Calculated properties

formula & symmetry & system & theory & remark & result \\
\hline
cubic titanium carbide (100)/bcc tungsten (100) junction, coincidence cell 2 & - & - & r2SCAN+rVV10 & - & work of separation 6.20 J/m²; shortest distance across 2.03 Å; contact potential 0.393 eV \\
Mg3ZnTe4 & P-43m & (100) surface & DFT (r2SCAN) & - & surface energy 0.5 J/m2 \\
hexagonal YCu5 (0001)/c-BN (111)B junction & - & - & r2SCAN+rVV10 & this method failed a lab check: work of separation & work of separation 2.88 J/m² \\
cubic silicon (111)/orthorhombic SrGd2O4 (001) junction & - & - & r2SCAN+rVV10 & - & shortest distance across 1.68 Å \\